DFT results

When methoxo(methyl)bis(methylcyclopentadienyl)hafnium adsorbed on a full inhibitor layer of trimethoxy(propyl)silane (bound by Si(nPr)(OMe)3 → SiC5H13O2* + CH2O* + ½ H2; 2.0 per nm²), less one molecule per cell, on bare W(110) (1.48 nm² cell) is calculated with r²SCAN+rVV10 (remark: not checked against measurements; the reference layer relaxed to a lower form), the molecular adsorption energy (negative if bound) is -1.93 eV.
We ran r²SCAN+rVV10 on CF3C2H4SH adsorbed on methylated a-SiO$_2$ slab modeling SiOCH, bearing 2.8 Si-CH$_3$ groups and 1.4 OH groups per nm² (1.45 nm² cell) (remark: not checked against measurements; one patch of a glass that a learned potential made; the slab may have a lower form) and found that its molecular adsorption energy (negative if bound) is -0.74 eV.
We ran optB88-vdW//r²SCAN+rVV10 on tricarbonyl(trimethylenemethane)ruthenium adsorbed on a full inhibitor layer of CF3COOH (bound by CF3COOH → C2O2F3* + ½ H2; 5.6 per nm²) on clean TiN(100) (1.78 nm² cell) (remark: not checked against measurements; its electronic state is in doubt) and found that its molecular adsorption energy (negative if bound) is -0.37 eV.
When pivalic acid adsorbed on bare Cu(111) slab (0.88 nm² cell) is calculated with optB88-vdW//r²SCAN+rVV10 (remark: not checked against measurements), the molecular adsorption energy (negative if bound) is -0.70 eV.
When (ethylcyclopentadienyl)(pyrrolyl)ruthenium adsorbed on a full inhibitor layer of acetylacetone (enol) (bound by Hacac → C5H7O2* + ½ H2; 2.5 per nm²) on bare Ru(0001) slab (1.57 nm² cell) is calculated with r²SCAN+rVV10 (remark: not checked against measurements), the molecular adsorption energy (negative if bound) is -0.93 eV.
When MoOCl4 adsorbed on a full inhibitor layer of acetylacetone (enol) (bound by Hacac + OH* → C5H7O2* + H2O; 3.6 per nm²) on a-Al$_2$O$_3$ with an OH site density of 7.2 sites/nm² (1.11 nm² cell) is calculated with HSE06-D3(BJ)//r²SCAN+rVV10 (remark: not checked against measurements; one patch of a glass that a learned potential made; the adsorbed precursor is ionized, so this holds only at about one per cell; the slab has a lower form), the molecular adsorption energy (negative if bound) is -1.02 eV.
When acetylacetone (enol) adsorbed on amorphous Si$_3$N$_4$ with 4.3×10¹⁴ cm⁻² NH$_2$ and 4.3×10¹⁴ cm⁻² NH (1.16 nm² cell) is calculated with r²SCAN+rVV10 (remark: not checked against measurements; one patch of a glass that a learned potential made; the slab has a lower form), the molecular adsorption energy (negative if bound) is -0.72 eV.
We ran rev-vdW-DF2//r²SCAN+rVV10 on HfCl4 adsorbed on a full inhibitor layer of butanethiol (bound by BuSH + OH* → C4H9S* + H2O; 3.0 per nm²), less one molecule per cell, on hydroxylated m-ZrO$_2$(-111), bridging OH coverage 4.5 nm⁻² (1.33 nm² cell) (remark: not checked against measurements) and found that its molecular adsorption energy (negative if bound) is -2.36 eV.
When tetrakis(dimethylamido)hafnium adsorbed on a full inhibitor layer of ethanol (bound by EtOH + OH* → C2H5O* + H2O; 5.9 per nm²), less one molecule per cell, on amorphous HfO2 with 6.7 OH per nm² (1.19 nm² cell) is calculated with ωB97M-V//r²SCAN+rVV10 (remark: not checked against measurements; one patch of a glass that a learned potential made), the molecular adsorption energy (negative if bound) is -0.97 eV.